Calculated properties

## La2PN (space group P4/mmm, tetragonal)
DFT (LDA) results
remark: doubtful: it includes the strain energy of another functional's geometry
energy of mixing from LaN and LaP in the Fm-3m structure: 286.1 meV/atom